Crystal; System; Method; Remark; Triplet energy relative to the singlet [eV]
T-phase (P42/nmc) Hf0.5Zr0.5O2 (101) film with 3 layers of metal ions and vacuum on both sides; indices in the a, b, c = 3.6, 3.6, 5.2 Å setting, Hf/Zr alternating plane by plane, adsorbate-free; r²SCAN+rVV10; "not checked against measurements; only metastable; rough"; 4.6
slab model of the orthorhombic Pca21 HfO2 (011) surface (free-standing, 8 cation layers); peroxide-type oxygen adsorption on both sides, 1 O per side per 37 Å² cell, polar c-axis; r²SCAN+rVV10; "not checked against measurements; only metastable; rough"; 3.6